First-principles data

According to RPBE//rev-vdW-DF2, MoO2Cl* dissociation to MoO2* + Cl* at the (321) surface of molybdenum has an activation barrier from the adsorbed reactant of 0.20 eV.